layered perovskite Sr2MoO4 [I4/mmm], +1.6% biaxial strain in the (100) plane, other dimensions held
functional: GGA-PBEsol
mean distance to the nearest neighbour: 2.140 Å
shortest distance from O to its first shell of neighbours: 1.938 Å
longest distance from O to its first shell of neighbours: 2.115 Å

Co₃PdGeSi₃ [R3, #146]
functional: GGA-PBE
energy of formation: -0.37 eV/atom